Calculated properties

transition-state theory on r2SCAN+rVV10 predicts that the reaction C3H7O* + H2O → iPrOH + OH* at a full inhibitor layer of isopropanol (bound by iPrOH → C3H7O* + ½ H2; 3.8 per nm²) on Ru(0001) (clean surface) (1.57 nm² surface unit cell, gas-phase pressure of 10 Pa) (remark: this method missed its lab check on layers' densities and losses; a structure isn't fully relaxed) has an Ea for desorption of the gaseous product (Arrhenius, 250 °C) of 0.80 eV, a log10 of the pre-exponential factor for product desorption in s⁻¹ at 250 °C of 17.8 and a common logarithm of k_des in s⁻¹ for the volatile product at 250 °C of 10.1.
transition-state theory on optB88-vdW//r2SCAN+rVV10 predicts that the reaction MoO2(acac)* + H2 → MoHO2* + Hacac on amorphous WO3 with 4.1 OH per nm² (a model of tungsten's native oxide), carrying the product of MoO2(acac)2 → MoO2(acac)* + acac* (1.46 nm² surface unit cell, gas-phase pressure of 10 Pa) (remark: not checked against measurements; a structure isn't fully relaxed; one patch of a glass that a learned potential made; the precursor's own reaction is doubtful) has an Ea for desorption of the gaseous product (Arrhenius, 250 °C) of 0.62 eV and a common logarithm of k_des in s⁻¹ for the volatile product at 250 °C of 12.3.